First-principles data

ferroelectric orthorhombic HfO₂, (100) face, 7.8 Å thick by DFT (r2SCAN) → electron affinity 2.84 eV; vs measured: HfO2 (phase not stated): electron affinity = 2.7 eV
cotunnite-type BaH₂, La-for-Ba substitution, on 1 of 8 sublattice sites by hybrid DFT (HSE06) (remark: doubtful) → net spin magnetization integrated over the cell 1 μB
AgInS2 [P3m1], (11-20) surface, 6.1 Å film by DFT (PBEsol) → IP 5.48 eV
NaMgF₃ (sodium magnesium fluoride) [Cmcm, orthorhombic], Ga-for-Mg substitution, 16.7% Ga doping by DFT (PBEsol) → lattice constant a 3.036 angstrom, unit-cell edge length b 10.13 angstrom, c-axis lattice parameter 7.417 angstrom, average distance from the dopant site to its 6 nearest neighbors 2.118 angstrom, relative change in volume per atom 2.609 %
NaLiSbNbO₆ [R3, rhombohedral] by DFT (PBE) → lattice constant a 5.372 angstrom, c-axis lattice parameter 13.79 angstrom, theoretical density 4.922 g cm⁻³, avg. NN distance r_NN 2.014 angstrom, average bond length from Li to its 3 closest atoms 2.143 angstrom, average bond length from Na to its 3 closest atoms 2.277 angstrom
W₃S₃TeSe₂ [Cm, monoclinic] by rev-vdW-DF2 → m_h* (harmonic average over directions) 0.836 m_0, VRH shear modulus G 36.07 GPa, VRH Young's modulus 88.06 GPa, Hill-averaged Poisson ratio 0.221
In2AlAs3 [P3m1], (11-20) surface, 6.4 Å film by HSEsol → IP 5.56 eV
InGaSb2 [P3m1], Se substituting for Sb (next to 3 Ga and 1 In), 5.56% Se by DFT (PBEsol) → computed electronic gap between occupied and empty levels 0.000 eV
InAl2PAs2 [I-4m2], (100) surface, 8.1 Å film by DFT (PBEsol) → avg. NN distance r_NN 2.431 angstrom, extent of the slab's atomic coordinates along the surface normal 6.718 angstrom, shortest nearest-neighbor distance 2.342 angstrom
intermetallic Ni₂AuSn [Fm-3m, cubic], (110) face, 6.5 Å thick by SevenNet-0 (machine-learned potential) → surface energy per unit area 1.00 J m-2
Cd2Al3CrS8 [R-3m], neutral S vacancy (next to 3 Al and 1 Cd), 28-atom cell by hybrid DFT (HSE06) → computed largest eigenvalue gap in the neighborhood of the Fermi level 1.310 eV, computed electronic gap between occupied and empty levels 1.310 eV, net spin magnetization integrated over the cell 6 μB, largest single-site spin moment (m_max) 2.876 μB
AlScInYN₄ [Cm, monoclinic] by SevenNet-0 (machine-learned potential) → atomic volume 14.9 A^3/atom
RbCl (rubidium chloride) [R-3m, rhombohedral], S-for-Cl substitution, (111)-oriented, in-plane biaxial strain of +1%, 1 of 16 sites doped by PBE+D3(BJ) → net spin magnetization integrated over the cell 1 μB, largest single-site spin moment (m_max) 0.924 μB
PdNiSi2 [P21/m], Au substituting for Pd, 1 in 8 by DFT (PBE) → lattice constant a 5.443 angstrom, unit-cell edge length b 3.422 angstrom, c-axis lattice parameter 5.936 angstrom, average distance from the dopant site to its 10 nearest neighbors 2.688 angstrom, relative change in volume per atom 0.950 %
SnO₂ (tin oxide) [Pbca, orthorhombic], (010) face, 9.7 Å thick by MACE-MPA-0 (machine-learned potential) → surface energy per unit area 1.19 J m-2
Ga4Al2P3N3 [Pm] by DFT (PBEsol) → heat of formation -0.45 eV/atom
TiNbGe₂ (titanium niobium germanide) [Cmmm, orthorhombic], (010) face, 7.0 Å thick by PW91 (remark: doubtful: it includes the strain energy of another functional's geometry) → surface energy per unit area 1.02 J m-2
TaWMo2Si8 [Pmmm], neutral Ta-on-Si antisite (next to 4 Mo, 5 Si and 1 Ta), 24-atom cell by r²SCAN+rVV10 → D(E) averaged from about 0.4 eV below to about 0.4 eV above E_F 0.213 states/eV per atom
TiSiC₂ [P3m1, trigonal], (11-20) face, 4.9 Å thick by DFT (PBEsol) → IP 4.30 eV
CuPt-ordered InGaAs2 [R3m], Cd substituting for Ga, 1 in 7 by DFT (PBE) (remark: doubtful: it includes the strain energy of another functional's geometry) → energy of substitution 0.80 eV
cubic Li₂S, (111) face, 16.4 Å thick by HSE06@PBE → computed band-gap energy 4.40 eV
Ti₂CN [P4/mmm, tetragonal], O-for-N substitution, 10% O doping by DFT (PBE) → lattice constant a 3.036 angstrom, c-axis lattice parameter 4.290 angstrom, average distance from the dopant site to its 6 nearest neighbors 2.228 angstrom, relative change in volume per atom 0.232 %
Ge₂SiN₄ [Cc, monoclinic], neutral interstitial Li atom, 28-atom cell, chemical potentials of the pure elements by PBEsol+D3 (remark: doubtful: it includes the strain energy of another functional's geometry) → E_form 2.78 eV
chalcopyrite LiInTe2 [I-42d], (110) surface, 6.9 Å film by PET-OMat-S (machine-learned potential) → surface energy per unit area 0.29 J m-2
YAlN₂ (yttrium aluminum nitride) [P3m1, trigonal] by PET-MAD-S 1.6+D3(BJ) (machine-learned potential) → atomic volume 14.2 A^3/atom
NaBiTe2 [R3m] by DFT (r2SCAN) (remark: doubtful: it includes the strain energy of another functional's geometry) → heat of formation -0.46 eV/atom
GeC₇ [P-43m, cubic] by DFT (PBE) → atomic volume 7.2 A^3/atom
ordered SnSe₀.₇₅S₁.₂₅, two-dimensional crystal by PBE0@PBE → computed band-gap energy 2.40 eV
Ni3Sn4 [C2/m], (001) surface, 15.3 Å film by PW91 → vacuum work function 4.34 eV
ordered In₀.₅Ga₀.₅Se, neutral In-on-Ga antisite in a sheet, 48-atom cell, chemical potentials of the pure elements by MACE-MPA-0 (machine-learned potential) → E_form 0.05 eV
TiSi, (001) film, about 10 Å thick, with Cu for the outermost Si by DFT (PBE) (remark: doubtful) → vacuum work function 3.88 eV
YNaC₂O₆ [C2, monoclinic], Ga-for-C substitution, on 1 of 6 sublattice sites by DFT (PBE) → lattice constant a 7.068 angstrom, unit-cell edge length b 5.308 angstrom, c-axis lattice parameter 7.367 angstrom, average distance from the dopant site to its 3 nearest neighbors 1.805 angstrom, relative change in volume per atom 5.509 %